DFT results

r²SCAN gives lead dioxide (space group #205) a shear modulus of 19 GPa and a Young's modulus of 54 GPa. r2SCAN+rVV10 gives tetragonal ZrOS (space group P4/nmm) a shear modulus of 96 GPa and a Young's modulus of 246 GPa. r²SCAN predicts that Ti2TaB6 (space group #191) has a shear modulus of 258 GPa and a Young's modulus of 592 GPa. r2SCAN+rVV10 gives AsSeBr (space group P21/c) a shear modulus of 6 GPa and a Young's modulus of 15 GPa. r2SCAN+rVV10 predicts that MnIn15Te7Se16I (space group #8) has a shear modulus of 11 GPa and a Young's modulus of 27 GPa. r²SCAN predicts that MgAl2HfN4 (space group #166) has a shear modulus of 116 GPa and a Young's modulus of 291 GPa. r²SCAN predicts that LaBi7Sc7SbO24 (space group R3) has a shear modulus of 40 GPa and a Young's modulus of 105 GPa. r2SCAN+U+rVV10 gives TiSb(PO4)3 (space group R-3) a shear modulus of 47 GPa and a Young's modulus of 114 GPa. r2SCAN+rVV10 predicts that ThGeS4 (space group I41/a) has a shear modulus of 35 GPa and a Young's modulus of 92 GPa. r²SCAN predicts that BaLa5ZnS5 (space group #129) has a shear modulus of 37 GPa and a Young's modulus of 93 GPa. PBEsol predicts that Ta2W9As (space group P4/nmm) has a shear modulus of 142 GPa and a Young's modulus of 362 GPa. r2SCAN+U predicts that Ni7Ga2O10 (space group #11) has a shear modulus of 102 GPa and a Young's modulus of 262 GPa. r²SCAN gives Ba7Ga6C36 (space group #189) a shear modulus of 63 GPa and a Young's modulus of 156 GPa. r²SCAN gives CaOs2Ge2 (space group #139) a shear modulus of 59 GPa and a Young's modulus of 155 GPa. r²SCAN gives Nb4MoGe5Sb5 (space group #85) a shear modulus of 90 GPa and a Young's modulus of 221 GPa. r²SCAN predicts that ThScAl (space group #99) has a shear modulus of 41 GPa and a Young's modulus of 102 GPa. r²SCAN gives Zn20Ge2Si18AsN39 (space group P1) a shear modulus of 120 GPa. r²SCAN predicts that calcium scandate (space group #63) has a shear modulus of 90 GPa and a Young's modulus of 228 GPa. r²SCAN predicts that NaScTi2Se2S4 (space group C2/m) has a shear modulus of 20 GPa and a Young's modulus of 48 GPa. r²SCAN predicts that ruthenium monophosphide (space group #198) has a shear modulus of 61 GPa and a Young's modulus of 160 GPa. r2SCAN+rVV10 gives WSiO5 (space group I4/m) a shear modulus of 39 GPa and a Young's modulus of 100 GPa. r²SCAN gives Hf3SnC2 (space group #194) a shear modulus of 119 GPa and a Young's modulus of 290 GPa. r²SCAN gives thorium(IV) nitride (space group #166) a shear modulus of 52 GPa and a Young's modulus of 140 GPa. r²SCAN gives VNi (space group #123) a shear modulus of 92 GPa and a Young's modulus of 242 GPa. r²SCAN predicts that AcNi5 (space group #191) has a shear modulus of 55 GPa and a Young's modulus of 144 GPa. r2SCAN+U predicts that nickel metavanadate (space group #12) has a shear modulus of 27 GPa and a Young's modulus of 64 GPa. r2SCAN+rVV10 gives AlGeO2(AsO4) (space group #1) a shear modulus of 28 GPa and a Young's modulus of 67 GPa. r2SCAN+rVV10 predicts that orthorhombic copper germanate (space group #51) has a shear modulus of 34 GPa and a Young's modulus of 86 GPa. r2SCAN+U predicts that GdAg7Mn7InF48 (space group #1) has a shear modulus of 14 GPa and a Young's modulus of 37 GPa. r²SCAN gives Pd7PtIn2Al2 (space group #6) a shear modulus of 44 GPa and a Young's modulus of 121 GPa. r2SCAN+U gives MgNiSiO4 (space group #91) a shear modulus of 119 GPa and a Young's modulus of 300 GPa. r²SCAN gives MnGaN2 (space group I-42d) a shear modulus of 59 GPa and a Young's modulus of 159 GPa.